Calculated properties

## W2RuNi2Si4 [#156], (11-20)-oriented surface, film 7.8 angstroms in thickness
HSE results
remark: doubtful: it includes the strain energy of another functional's geometry
surface energy per unit area: 1.98 J/m^2

## FeCo2Ni [#160], (11-20)-oriented surface, film 6.2 angstroms in thickness
PET-OMat-S (machine-learned potential) results
surface energy per unit area: 2.44 J/m^2

## FeCo2Ni2 [#160], (11-20)-oriented surface, film 7.4 angstroms in thickness
MACE-MPA-0 (machine-learned potential) results
surface energy per unit area: 2.48 J/m^2

## MoIr2 [Cmcm], (010) surface, 14.3 Å film
GGA-PBEsol results
surface energy per unit area: 3.58 J/m^2

## potassium permanganate [#62], (001)-oriented surface, film 3.7 angstroms in thickness
HISS results
remark: doubtful: it includes the strain energy of another functional's geometry
surface energy per unit area: 0.12 J/m^2

## VNiGa [#194], (11-20)-oriented surface, film 4.1 angstroms in thickness
HSEsol+SOC results
remark: doubtful: it includes the strain energy of another functional's geometry
surface energy per unit area: 2.02 J/m^2

## V4Cr [#166], (10-11)-oriented surface, film 3.4 angstroms in thickness
HSE results
remark: doubtful: it includes the strain energy of another functional's geometry
surface energy per unit area: 2.84 J/m^2

## RaAg2SnS4 [#23], (010)-oriented surface, film 7.2 angstroms in thickness
GGA-PBEsol results
surface energy per unit area: 0.27 J/m^2

## RbCrSe2 [R-3m], (11-20) surface, 3.8 Å film
mBEEF results
remark: doubtful: it includes the strain energy of another functional's geometry
surface energy per unit area: 0.24 J/m^2

## SrAg2Te2 [#164], (10-11)-oriented surface, film 10.6 angstroms in thickness
HSE results
surface energy per unit area: 0.19 J/m^2

## Rh5Cu [#123], (110)-oriented surface, film 7.6 angstroms in thickness
SevenNet-0 (machine-learned potential) results
surface energy per unit area: 1.91 J/m^2

## Al4P2AsSb [#156], (11-20)-oriented surface, film 8.0 angstroms in thickness
HSE results
surface energy per unit area: 0.63 J/m^2